Simulation summary

WZrSe4 (space group P-6m2) | DFT (LDA) (remark: doubtful) | density of states within about 0.2 eV of the Fermi energy: 0.213 states/eV per atom
PbSiPAs (space group #160), at 8 GPa | DFT (LDA) (remark: doubtful) | density of states within about 0.2 eV of the Fermi energy: 0.272 states/eV per atom